Relaxed structures from a DFT study of these cases:
- interstitial I in Pd (Fm-3m)
- a neutral Pd vacancy in Pd (Fm-3m)
- I trapped at a vacancy in Pd (Fm-3m)
- I migration by the interstitial mechanism in Pd (Fm-3m)

They can include metastable forms, forms that only their symmetry keeps from distorting, and reference structures, such as a clean host or a free molecule. Many lattices were held, and may come from another functional. Learned potentials proposed many of the starting structures, and made any amorphous part.

A supercell (1 I and 108 Pd atoms), relaxed in r2SCAN:
109
Lattice="0 -11.7444 0 -11.7444 0 0 0 0 -11.7444" pbc="T T T"
Pd -7.31 -9.802 -9.785
Pd -3.924 -9.789 -9.787
Pd -0.365 -9.799 -9.786
I -9.69 -9.744 -9.793
Pd -2.029 -7.757 -9.787
Pd -5.774 -7.72 -9.787
Pd -9.815 -7.356 -9.788
Pd -7.736 -5.784 -9.787
Pd -3.906 -5.82 -9.787
Pd -0.11 -5.771 -9.787
Pd -9.789 -3.919 -9.787
Pd -5.821 -3.912 -9.787
Pd -2.013 -3.911 -9.787
Pd -7.751 -2.034 -9.786
Pd -3.905 -2.013 -9.786
Pd -0.091 -2.045 -9.786
Pd -9.812 -0.405 -9.783
Pd -5.766 -0.119 -9.787
Pd -2.034 -0.079 -9.786
Pd -2.032 -9.788 -7.754
Pd -7.815 -7.816 -7.818
Pd -3.908 -7.802 -7.802
Pd -0.021 -7.806 -7.807
Pd -5.855 -5.855 -7.801
Pd -1.976 -5.856 -7.802
Pd -7.802 -3.913 -7.803
Pd -3.916 -3.916 -7.792
Pd -0.029 -3.912 -7.799
Pd -5.855 -1.977 -7.801
Pd -1.975 -1.976 -7.802
Pd -7.809 -0.017 -7.812
Pd -3.908 -0.029 -7.799
Pd -0.027 -0.028 -7.801
Pd -5.77 -9.787 -7.714
Pd -9.788 -5.779 -7.728
Pd -9.788 -2.04 -7.743
Pd -9.813 -9.8 -7.397
Pd -5.856 -7.802 -5.854
Pd -1.974 -7.803 -5.856
Pd -7.803 -5.858 -5.856
Pd -3.915 -5.859 -5.857
Pd -0.028 -5.854 -5.852
Pd -5.859 -3.916 -5.857
Pd -1.974 -3.916 -5.857
Pd -7.803 -1.974 -5.856
Pd -3.915 -1.974 -5.857
Pd -0.027 -1.978 -5.853
Pd -5.854 -0.029 -5.852
Pd -1.976 -0.027 -5.854
Pd -7.745 -9.788 -5.79
Pd -3.906 -9.786 -5.818
Pd -0.098 -9.788 -5.779
Pd -9.788 -7.742 -5.788
Pd -9.785 -3.912 -5.819
Pd -9.788 -0.096 -5.782
Pd -9.789 -9.788 -3.914
Pd -5.821 -9.786 -3.915
Pd -2.012 -9.786 -3.916
Pd -7.804 -7.804 -3.914
Pd -3.915 -7.792 -3.914
Pd -0.028 -7.8 -3.915
Pd -5.859 -5.859 -3.914
Pd -1.973 -5.858 -3.915
Pd -9.785 -5.821 -3.915
Pd -7.792 -3.916 -3.914
Pd -3.917 -3.916 -3.914
Pd -0.036 -3.916 -3.915
Pd -9.785 -2.012 -3.916
Pd -5.859 -1.973 -3.914
Pd -1.974 -1.974 -3.915
Pd -7.801 -0.027 -3.915
Pd -3.916 -0.037 -3.915
Pd -0.03 -0.031 -3.916
Pd -0.102 -9.788 -2.052
Pd -7.743 -9.788 -2.04
Pd -3.905 -9.787 -2.011
Pd -5.856 -7.802 -1.975
Pd -1.974 -7.803 -1.974
Pd -9.788 -7.739 -2.042
Pd -7.803 -5.857 -1.973
Pd -3.915 -5.859 -1.972
Pd -0.028 -5.853 -1.977
Pd -9.786 -3.91 -2.011
Pd -5.859 -3.915 -1.972
Pd -1.973 -3.915 -1.972
Pd -7.803 -1.973 -1.973
Pd -3.915 -1.973 -1.972
Pd -0.028 -1.978 -1.977
Pd -9.788 -0.098 -2.05
Pd -5.854 -0.029 -1.977
Pd -1.976 -0.028 -1.976
Pd -9.815 -9.801 -0.443
Pd -5.77 -9.788 -0.114
Pd -2.032 -9.788 -0.075
Pd -9.788 -5.778 -0.102
Pd -9.788 -2.038 -0.084
Pd -7.815 -7.817 -0.011
Pd -3.908 -7.802 -0.027
Pd -0.021 -7.806 -0.023
Pd -5.855 -5.854 -0.028
Pd -1.976 -5.855 -0.027
Pd -7.803 -3.911 -0.026
Pd -3.915 -3.916 -0.037
Pd -0.029 -3.911 -0.03
Pd -5.855 -1.976 -0.028
Pd -1.975 -1.975 -0.026
Pd -7.811 -0.016 -0.016
Pd -3.907 -0.029 -0.029
Pd -0.026 -0.028 -0.027

A supercell (1 I and 108 Pd atoms), relaxed in r2SCAN:
109
Lattice="0 -11.7444 0 -11.7444 0 0 0 0 -11.7444" pbc="T T T"
Pd -11.743 -0.001 -11.743
I -9.964 -10.025 -9.932
Pd -3.903 -9.784 -9.785
Pd -7.543 -9.742 -9.766
Pd -5.807 -7.765 -9.789
Pd -2.087 -7.684 -9.789
Pd -9.759 -7.578 -9.768
Pd -7.776 -5.816 -9.789
Pd -3.937 -5.82 -9.79
Pd -0.047 -5.827 -9.788
Pd -9.785 -3.894 -9.786
Pd -5.815 -3.944 -9.791
Pd -2.012 -3.936 -9.79
Pd -7.667 -2.093 -9.79
Pd -0.126 -2.064 -9.787
Pd -3.929 -2.007 -9.79
Pd -2.052 -0.102 -9.785
Pd -5.822 -0.05 -9.788
Pd -0.561 -9.712 -9.739
Pd -9.729 -0.625 -9.74
Pd -5.812 -9.788 -7.769
Pd -7.789 -7.788 -7.79
Pd -3.932 -7.802 -7.799
Pd -0.037 -7.801 -7.8
Pd -5.856 -5.857 -7.807
Pd -1.981 -5.852 -7.801
Pd -9.788 -5.818 -7.778
Pd -7.801 -3.936 -7.801
Pd -3.916 -3.917 -7.794
Pd -0.031 -3.935 -7.806
Pd -5.849 -1.981 -7.799
Pd -1.982 -1.98 -7.799
Pd -7.809 -0.035 -7.809
Pd -3.93 -0.03 -7.807
Pd -0.015 -0.018 -7.825
Pd -2.08 -9.789 -7.691
Pd -9.79 -2.09 -7.671
Pd -9.753 -9.739 -7.523
Pd -5.855 -7.808 -5.855
Pd -1.983 -7.803 -5.85
Pd -7.807 -5.856 -5.855
Pd -3.919 -5.859 -5.857
Pd -0.025 -5.862 -5.86
Pd -5.857 -3.92 -5.857
Pd -1.973 -3.919 -5.857
Pd -3.917 -1.972 -5.857
Pd -0.031 -1.974 -5.853
Pd -5.862 -0.024 -5.862
Pd -1.972 -0.028 -5.857
Pd -7.762 -9.787 -5.806
Pd -3.937 -9.792 -5.82
Pd -0.056 -9.786 -5.818
Pd -9.787 -7.76 -5.802
Pd -9.791 -3.944 -5.816
Pd -7.8 -1.982 -5.849
Pd -9.786 -0.053 -5.819
Pd -9.784 -9.784 -3.905
Pd -5.821 -9.792 -3.933
Pd -2.007 -9.792 -3.928
Pd -7.799 -7.801 -3.929
Pd -3.916 -7.798 -3.917
Pd -0.032 -7.807 -3.928
Pd -5.857 -5.858 -3.919
Pd -1.973 -5.859 -3.918
Pd -9.791 -5.821 -3.933
Pd -7.795 -3.917 -3.917
Pd -3.913 -3.914 -3.915
Pd -0.04 -3.917 -3.916
Pd -9.791 -2.007 -3.928
Pd -5.856 -1.972 -3.918
Pd -1.971 -1.969 -3.916
Pd -7.807 -0.031 -3.928
Pd -3.916 -0.038 -3.917
Pd -0.022 -0.021 -3.925
Pd -7.697 -9.789 -2.077
Pd -0.101 -9.785 -2.05
Pd -9.788 -7.694 -2.08
Pd -3.93 -9.792 -2.009
Pd -5.85 -7.803 -1.984
Pd -1.982 -7.802 -1.982
Pd -7.802 -5.851 -1.983
Pd -3.917 -5.858 -1.974
Pd -0.029 -5.858 -1.974
Pd -9.791 -3.937 -2.013
Pd -5.856 -3.918 -1.974
Pd -1.971 -3.917 -1.972
Pd -7.799 -1.981 -1.984
Pd -3.915 -1.969 -1.972
Pd -0.03 -1.972 -1.976
Pd -9.785 -0.097 -2.049
Pd -5.857 -0.028 -1.974
Pd -1.971 -0.026 -1.973
Pd -9.731 -9.718 -0.533
Pd -5.819 -9.787 -0.056
Pd -2.056 -9.786 -0.111
Pd -9.787 -2.066 -0.13
Pd -7.797 -7.797 -0.042
Pd -3.931 -7.806 -0.033
Pd -0.026 -7.822 -0.022
Pd -5.859 -5.86 -0.026
Pd -1.975 -5.856 -0.03
Pd -9.788 -5.825 -0.049
Pd -7.805 -3.934 -0.033
Pd -3.915 -3.917 -0.04
Pd -0.025 -3.931 -0.025
Pd -5.852 -1.975 -0.033
Pd -1.976 -1.973 -0.03
Pd -7.822 -0.023 -0.02
Pd -3.927 -0.023 -0.023

A supercell (1 I and 108 Pd atoms), relaxed in r2SCAN:
109
Lattice="0 -11.7444 0 -11.7444 0 0 0 0 -11.7444" pbc="T T T"
Pd -7.775 -11.742 -11.741
Pd -7.775 -7.832 -11.741
I -8.843 -9.789 -9.788
Pd -6.51 -9.785 -9.781
Pd -3.902 -9.788 -9.787
Pd -0.074 -9.787 -9.787
Pd -1.971 -7.804 -9.787
Pd -9.921 -7.597 -9.787
Pd -5.712 -7.463 -9.789
Pd -7.825 -5.815 -9.787
Pd -3.821 -5.759 -9.787
Pd -0.053 -5.808 -9.787
Pd -9.797 -3.914 -9.787
Pd -5.843 -3.914 -9.787
Pd -1.935 -3.916 -9.787
Pd -3.82 -2.07 -9.787
Pd -7.824 -2.012 -9.787
Pd -0.055 -2.023 -9.787
Pd -5.709 -0.362 -9.788
Pd -9.925 -0.234 -9.787
Pd -1.97 -0.026 -9.787
Pd -7.774 -11.741 -7.833
Pd -1.971 -9.787 -7.803
Pd -7.773 -7.833 -7.833
Pd -3.897 -7.802 -7.802
Pd -0.047 -7.794 -7.794
Pd -1.951 -5.854 -7.801
Pd -9.785 -5.836 -7.786
Pd -5.856 -5.805 -7.761
Pd -11.742 -3.916 -7.805
Pd -7.83 -3.913 -7.811
Pd -3.886 -3.915 -7.78
Pd -9.786 -1.993 -7.785
Pd -5.854 -2.023 -7.761
Pd -1.95 -1.977 -7.801
Pd -3.894 -0.029 -7.801
Pd -0.048 -0.036 -7.793
Pd -9.922 -9.788 -7.596
Pd -5.708 -9.789 -7.461
Pd -1.95 -7.801 -5.854
Pd -11.739 -5.857 -5.857
Pd -7.835 -5.864 -5.864
Pd -9.784 -3.915 -5.851
Pd -1.933 -3.916 -5.854
Pd -11.74 -1.974 -5.856
Pd -7.835 -1.966 -5.864
Pd -1.95 -0.029 -5.852
Pd -7.824 -9.788 -5.816
Pd -3.818 -9.787 -5.757
Pd -0.054 -9.787 -5.807
Pd -9.785 -7.786 -5.837
Pd -5.856 -7.761 -5.805
Pd -3.888 -5.848 -5.847
Pd -5.872 -3.914 -5.836
Pd -3.887 -1.983 -5.846
Pd -5.855 -0.071 -5.804
Pd -9.786 -0.044 -5.836
Pd -9.797 -9.787 -3.915
Pd -5.843 -9.788 -3.915
Pd -1.935 -9.786 -3.913
Pd -11.741 -7.806 -3.915
Pd -7.83 -7.811 -3.915
Pd -3.886 -7.78 -3.914
Pd -9.784 -5.851 -3.915
Pd -1.933 -5.855 -3.915
Pd -5.873 -5.836 -3.914
Pd -11.735 -3.916 -3.915
Pd -7.838 -3.915 -3.915
Pd -3.891 -3.916 -3.915
Pd -9.785 -1.979 -3.915
Pd -5.872 -1.995 -3.914
Pd -1.932 -1.977 -3.915
Pd -11.742 -0.024 -3.915
Pd -7.831 -0.019 -3.914
Pd -3.885 -0.05 -3.914
Pd -3.822 -9.787 -2.068
Pd -7.825 -9.788 -2.013
Pd -0.054 -9.787 -2.022
Pd -9.786 -7.786 -1.993
Pd -5.856 -7.762 -2.023
Pd -1.951 -7.801 -1.976
Pd -11.74 -5.857 -1.973
Pd -7.835 -5.864 -1.966
Pd -3.888 -5.848 -1.982
Pd -9.785 -3.915 -1.979
Pd -5.873 -3.914 -1.994
Pd -1.933 -3.916 -1.976
Pd -11.741 -1.974 -1.974
Pd -7.836 -1.965 -1.965
Pd -3.887 -1.983 -1.983
Pd -5.855 -0.068 -2.023
Pd -9.787 -0.044 -1.994
Pd -1.95 -0.028 -1.976
Pd -5.712 -9.788 -0.359
Pd -9.924 -9.788 -0.233
Pd -5.856 -5.804 -0.07
Pd -5.854 -2.024 -0.069
Pd -1.97 -9.787 -0.025
Pd -3.896 -7.802 -0.027
Pd -0.047 -7.794 -0.035
Pd -1.951 -5.854 -0.028
Pd -9.786 -5.836 -0.043
Pd -11.742 -3.916 -0.024
Pd -7.831 -3.914 -0.019
Pd -3.886 -3.915 -0.049
Pd -9.787 -1.994 -0.044
Pd -1.95 -1.977 -0.028
Pd -3.893 -0.029 -0.029
Pd -0.049 -0.036 -0.036

A supercell (1 I and 107 Pd atoms), relaxed in r2SCAN:
108
Lattice="0 -11.7444 0 -11.7444 0 0 0 0 -11.7444" pbc="T T T"
Pd -1.993 -9.753 -11.742
Pd -1.992 -1.994 -11.743
Pd -11.743 -9.754 -9.753
Pd -7.816 -9.778 -9.777
Pd -3.929 -9.778 -9.777
Pd -9.777 -7.816 -9.777
Pd -5.872 -7.824 -9.783
Pd -1.968 -7.817 -9.777
Pd -7.824 -5.872 -9.783
Pd -3.921 -5.873 -9.784
Pd 0 -5.874 -9.781
Pd -9.777 -3.93 -9.777
Pd -5.872 -3.921 -9.784
Pd -1.968 -3.931 -9.777
Pd -7.816 -1.968 -9.777
Pd -3.929 -1.968 -9.777
Pd 0 -1.992 -9.753
Pd -9.753 0 -9.754
Pd -5.872 -0.001 -9.78
Pd -1.991 0.001 -9.753
Pd -9.777 -9.778 -7.816
Pd -5.872 -9.785 -7.824
Pd -1.967 -9.778 -7.816
Pd -7.824 -7.825 -7.824
Pd -3.92 -7.825 -7.824
Pd 0 -7.823 -7.822
Pd -9.784 -5.873 -7.824
Pd -5.872 -5.873 -7.827
Pd -1.961 -5.873 -7.824
Pd -7.824 -3.921 -7.824
Pd -3.92 -3.921 -7.824
Pd 0 -3.924 -7.822
Pd -9.777 -1.969 -7.816
Pd -5.872 -1.962 -7.824
Pd -1.967 -1.968 -7.816
Pd -7.821 -0.001 -7.822
Pd -3.923 -0.001 -7.821
Pd 0.001 -0.001 -7.813
Pd -7.824 -9.784 -5.873
Pd -3.92 -9.785 -5.872
Pd 0 -9.781 -5.873
Pd -9.784 -7.825 -5.873
Pd -5.872 -7.828 -5.872
Pd -1.961 -7.825 -5.873
Pd -7.827 -5.873 -5.872
Pd -3.917 -5.873 -5.872
Pd 0 -5.874 -5.872
Pd -9.784 -3.922 -5.873
Pd -5.872 -3.919 -5.872
Pd -1.96 -3.921 -5.872
Pd -7.824 -1.962 -5.873
Pd -3.921 -1.961 -5.872
Pd 0 -1.965 -5.872
Pd -9.78 -0.001 -5.873
Pd -5.873 -0.001 -5.872
Pd -1.964 -0.001 -5.872
Pd -9.777 -9.778 -3.929
Pd -5.872 -9.785 -3.921
Pd -1.967 -9.777 -3.929
Pd -7.824 -7.825 -3.921
Pd -3.92 -7.825 -3.921
Pd 0 -7.822 -3.923
Pd -9.784 -5.873 -3.921
Pd -5.872 -5.873 -3.918
Pd -1.961 -5.873 -3.921
Pd -7.825 -3.921 -3.921
Pd -3.92 -3.921 -3.92
Pd 0 -3.924 -3.923
Pd -9.777 -1.969 -3.93
Pd -5.872 -1.962 -3.921
Pd -1.967 -1.968 -3.928
Pd -7.821 -0.001 -3.923
Pd -3.923 -0.001 -3.923
Pd 0.001 -0.001 -3.932
Pd -1.991 -11.743 -1.992
Pd -7.816 -9.778 -1.968
Pd -3.929 -9.778 -1.968
Pd 0.001 -9.753 -1.992
Pd -9.776 -7.817 -1.968
Pd -5.872 -7.824 -1.962
Pd -1.968 -7.817 -1.968
Pd -7.824 -5.873 -1.962
Pd -3.921 -5.873 -1.961
Pd 0 -5.873 -1.964
Pd -9.777 -3.93 -1.968
Pd -5.872 -3.921 -1.961
Pd -1.968 -3.93 -1.968
Pd -11.743 -1.993 -1.993
Pd -7.817 -1.968 -1.967
Pd -3.928 -1.968 -1.968
Pd -9.752 0 -1.992
Pd -5.873 -0.001 -1.964
Pd -9.751 -9.751 -0.001
Pd -5.873 -9.781 0
Pd -7.82 -7.821 0
Pd -3.924 -7.822 0
Pd 0.001 -7.814 0
Pd -9.78 -5.873 0
Pd -5.873 -5.873 0
Pd -1.964 -5.874 -0.001
Pd -7.822 -3.923 0
Pd -3.924 -3.925 0
Pd 0 -3.934 0
Pd -9.754 -1.992 0.001
Pd -5.872 -1.965 0
Pd -7.814 0 0
Pd -3.932 -0.001 0
I -0.009 -0.008 -0.004
